bare TaN(100) (cubic, distorted), bis(dimethylamino)dimethylsilane adsorbed, 1.54 nm² cell | RPBE//r²SCAN+rVV10 (remark: not checked against measurements; a structure isn't fully relaxed; its electronic state is in doubt; the ideal slab's distortion is peculiar to this cell) | molecular adsorption energy (negative if bound) 0.36 eV
hydroxyl-covered hexagonal La2O3(0001) (OH coverage 10.0 nm⁻²), reaction [C6H6N]* + MoCl5 → Cl* + [C6H6N]MoCl4 at a full inhibitor layer of aniline (bound by aniline + OH* → C6H6N* + H2O; 3.3 per nm²), 1.20 nm² cell | r²SCAN+rVV10 (remark: not checked against measurements; from a constrained structure, not a true saddle; the adsorbed precursor is ionized, so this holds only at about one per cell; the constraint may raise the top; the slab has a lower form; the surface has many forms, and lower ones may exist) | activation barrier (from the adsorbed state) 0.32 eV
clean TiN(100), reaction MoCl5 → MoCl4* + Cl* at a full inhibitor layer of octylphosphonic acid (bound by OctPO3H2 → PC8H18O3* + ½ H2; 5.0 per nm²), less one molecule per cell,, 1.78 nm² cell | rev-vdW-DF2//r²SCAN+rVV10 (remark: not checked against measurements; an unconfirmed saddle) | transition-state energy (relative to the separated reactants) -0.55 eV | shift of the transition-state energy by the inhibitor (inhibited less uninhibited surface, each at its best site) 4.28 eV
bare Ru(0001), reaction [C6H12BO2]* + Ru(tmm)(CO)3 → [C6H12BO2]Ru(tmm)(CO)2* + CO (Ru(tmm)(CO)3 = tricarbonyl(trimethylenemethane)ruthenium) at a full inhibitor layer of pinacolborane (bound by HBpin → BC6H12O2* + ½ H2; 2.5 per nm²), 1.57 nm² cell, gas at 10 Pa | transition-state theory on optB88-vdW//r²SCAN+rVV10 (remark: not checked against measurements; a structure isn't fully relaxed; from a constrained structure, not a true saddle; with estimated vibrations) | log10 of the rate constant of the reaction from the adsorbed state in s⁻¹ (250 °C) -18.3